Calculated properties

We ran ωB97X-D3(BJ) on gaseous Hf(iPr)(OMe)3⁺ (doublet, cation of: isopropyltrimethoxohafnium) and found that its Hirshfeld partial charge on hafnium is 0.89 e, its iPr group charge (Hirshfeld) is 0.46 e, its stockholder (Hirshfeld) charge per MeO ligand is -0.12 e, its Hirshfeld spin population ρ_spin(Hf) is 0.15, its Hirshfeld spin population on the isopropyl ligand is 0.83 and its net Hirshfeld spin per methoxy fragment is 0.